Computed values

formula, symmetry, system, theory, remark, result
3C-carborundum, "F-43m, no. 216", "boron–boron defect pair (B_C–B_Si), 3C polytype, charge -1, spin 1/2, about C3v symmetry, nucleus: C with 4 Si at 1.88 to 1.90 Å, 6.09 Å from the atom with the most spin, mean of 3 alike", r²SCAN on HSE06 geometries, in a test radical the isotropic part was over 25% off the all-electron value, isotropic ¹³C hyperfine coupling constant 7.17 MHz; ¹³C anisotropic hyperfine parameter b (A∥ = a + 2b) 1.31 MHz
cubic diamond (carbon), -, "boron–beryllium defect pair (B_C–Be_C), charge 0, spin 1/2, about Cs symmetry, nucleus: C with 4 C at 1.52 to 1.56 Å, 1.52 Å from the atom with the most spin", PBEsol on HSE06 geometries, probably depends on the cell's size, isotropic ¹³C hyperfine coupling constant -1.86 MHz; ¹³C anisotropic hyperfine parameter b (A∥ = a + 2b) 2.09 MHz; spin density integrated over the atom's Voronoi cell 0.013 electrons